Ca₂Rh intermetallic (space group C2/m, #12)
functional: r²SCAN
unscreened Drude plasma energy: 3.36 eV
smallest eigenvalue of the unscreened plasma frequency tensor: 2.57 eV
energy of the lowest-lying plasmon: 9.22 eV
negative of the ratio of the real to the imaginary part of the permittivity at 633 nm: 0.18
solar-weighted absorptance of an optically thick sample: 46 %
daylight transmission at 10 nm thickness: 35 %

Sc₂Rh₃Au₃ intermetallic (space group Pmmm, #47)
functional: r²SCAN
electron occupation of the 3d subshell per scandium atom: 1.8
mean energy of the filled scandium 3d states measured from the Fermi level: -2.58 eV
electron occupation of the 4d subshell per rhodium atom: 8.5
mean energy of the filled rhodium 4d states measured from the Fermi level: -1.92 eV
electron occupation of the 5d subshell per gold atom: 9.6
mean energy of the filled gold 5d states measured from the Fermi level: -4.80 eV

La₆YGa₂ intermetallic (space group C2/m, #12)
functional: r²SCAN
cell volume per atom: 32.3 Å³ per atom

lead lanthanum bromide PbLa₂Br₂ (space group P3̄m1, #164)
functional: r2SCAN shifted to the HSE06 gap + spin-orbit coupling
computed optical absorption onset relative to Eg: 0.48 eV
absorption threshold for vertical transitions at α = 10 μm⁻¹: 0.91 eV
direct absorption coefficient at 589 nm: 25 per μm
ideal solar conversion efficiency of a 0.5 micron thick PV cell without phonon-assisted absorption: 1.4 %

Ag₂Zn₂Ga₅ intermetallic (space group P1̄, #2)
functional: r²SCAN
free-carrier plasma frequency: 6.62 eV
rms electron group velocity at EF: 10.6 ×10⁵ m/s
electrical resistivity times electron MFP: 12.7 ×10⁻¹⁶ Ω m²
smallest principal plasma frequency: 5.04 eV
largest intraband plasma frequency: 7.86 eV
ρλ product along the best axis: 9.62 ×10⁻¹⁶ Ω m²

Ba4PoO6 (space group R-3c)
functional: r²SCAN
average Ba Bader charge: 1.53 e
average Po Bader charge: 2.15 e
average O Bader charge: -1.38 e

Y₅Ga₂Bi intermetallic (space group I4/mcm, #140)
functional: r²SCAN
real dielectric function ε1(633 nm): -0.35
imaginary part of the dielectric function at 633 nm: 15

Ca₃MgZn₃ intermetallic (space group C2/m, #12)
functional: r²SCAN
orbital-resolved DOS at EF for Ca 3d (eV⁻¹ per Ca atom): 0.72
orbital-resolved DOS at EF for Zn 3d (eV⁻¹ per Zn atom): 0.005

La₂Ru₂Al intermetallic (space group Immm, #71)
functional: r²SCAN
real dielectric function ε1(633 nm): 5.5
imaginary part of the dielectric function at 633 nm: 21

Na₃Ca(CO₃)(PO₄) (space group P2₁/m, #11)
functional: r²SCAN
electron occupation of the 2p subshell per carbon atom: 1.4
occupied C 2p band centre relative to the VBM: -5.65 eV
electron occupation of the 3p subshell per phosphorus atom: 1.1
occupied P 3p band centre relative to the VBM: -4.66 eV
electron occupation of the 2p subshell per oxygen atom: 5.0
occupied O 2p band centre relative to the VBM: -2.51 eV

Y₅Rh₄Pt intermetallic (space group P4/mmm, #123)
functional: r²SCAN
C11: 158 GPa
C12: 94.5 GPa
C13: 102 GPa
C33: 148 GPa
C44: 37.9 GPa
C66: 37.6 GPa

A15 Ta₃Pt
functional: r²SCAN
absorptive part of the interband relative permittivity at 0.5 eV: 84
absorptive part of the interband relative permittivity at 0.75 eV: 53
absorptive part of the interband relative permittivity at 1 eV: 45
absorptive part of the interband relative permittivity at 1.25 eV: 40
absorptive part of the interband relative permittivity at 1.5 eV: 41
absorptive part of the interband relative permittivity at 2 eV: 35

manganese chromium selenide Mn₂CrSe₆ (space group C2/m, #12)
functional: r2SCAN+rVV10
electron occupation of the 3d subshell per manganese atom: 5.3
mean energy of the filled manganese 3d states measured from the Fermi level: -3.42 eV
electron occupation of the 3d subshell per chromium atom: 4.8
mean energy of the filled chromium 3d states measured from the Fermi level: -2.07 eV
electron occupation of the 4p subshell per selenium atom: 4.5
mean energy of the filled selenium 4p states measured from the Fermi level: -2.92 eV

cobalt chromium selenide CoCr₂Se₄ (space group C2/m, #12)
functional: r²SCAN
average Bader volume per Co atom: 11.4 Å^3
average Bader volume per Cr atom: 10.5 Å^3
average Bader volume per Se atom: 25.1 Å^3

barium gold indium germanide Ba₂Au₄InGe₃ (space group P4̄m2, #115)
functional: r²SCAN
absorptive part of the interband relative permittivity at 0.5 eV: 61
absorptive part of the interband relative permittivity at 0.75 eV: 35
absorptive part of the interband relative permittivity at 1 eV: 26
absorptive part of the interband relative permittivity at 1.25 eV: 19
absorptive part of the interband relative permittivity at 1.5 eV: 21
absorptive part of the interband relative permittivity at 2 eV: 14

CuIn₄ intermetallic (space group I4/mmm, #139)
functional: r²SCAN
electron occupation of the 3d subshell per copper atom: 9.7
mean energy of the filled copper 3d states measured from the Fermi level: -3.59 eV
electron occupation of the 5s subshell per indium atom: 1.2
mean energy of the filled indium 5s states measured from the Fermi level: -5.35 eV
electron occupation of the 5p subshell per indium atom: 2.0
mean energy of the filled indium 5p states measured from the Fermi level: -3.16 eV